Calculated properties

ThCr2Si2-type ScCo2Si2; DFT-PBEsol (remark: not checked against measurements); square of the intraband plasma energy along the a axis: 11.5 eV²; squared Drude plasma frequency (ħω_p)² along c: 24.3 eV²
B2 IrAl; r2SCAN+SOC (remark: not checked against measurements); (ħω_p)²: 15.8 eV²
fluorite-type AuGa2; DFT-PBEsol (remark: not checked against measurements); (ħω_p)²: 58.2 eV²
Heusler Cu2ZrAl [Fm-3m]; RPBE (remark: not checked against measurements); (ħω_p)²: 26.7 eV²
ScOs2 [P63/mmc]; DFT-PBEsol (remark: not checked against measurements); square of the intraband plasma energy along the a axis: 10.4 eV²; squared Drude plasma frequency (ħω_p)² along c: 30.9 eV²
YPd [Cmcm]; r2SCAN+SOC (remark: not checked against measurements); square of the intraband plasma energy along the a axis: 22.4 eV²; square of the intraband plasma energy along the b axis: 13.0 eV²; squared Drude plasma frequency (ħω_p)² along c: 31.7 eV²
Heusler Pd2ScAl [Fm-3m]; RPBE (remark: not checked against measurements; the lattice has imaginary phonons at 295 K in one or more functionals); (ħω_p)²: 32.0 eV²